Simulation summary

DFT (r2SCAN) gives Zr₆PtC₄ (Cmcm) a reflectance (450 nm) of 41 %, a reflectance (550 nm) of 41 %, a reflectance (633 nm) of 43 % and a reflectance (650 nm) of 44 %.

DFT (r2SCAN) gives Ni2AuGa2 (P4/mbm) a reflectance (450 nm) of 51 %, a reflectance (550 nm) of 55 %, a reflectance (633 nm) of 55 % and a reflectance (650 nm) of 56 %.

DFT (r2SCAN) predicts that YAgGe₂ (P2₁/m) has a reflectance (450 nm) of 55 %, a reflectance (550 nm) of 56 %, a reflectance (633 nm) of 53 % and a reflectance (650 nm) of 52 %.

DFT (r2SCAN) gives ThMn₂Si₂ (I4/mmm) a reflectance (450 nm) of 48 %, a reflectance (550 nm) of 50 %, a reflectance (633 nm) of 55 % and a reflectance (650 nm) of 55 %.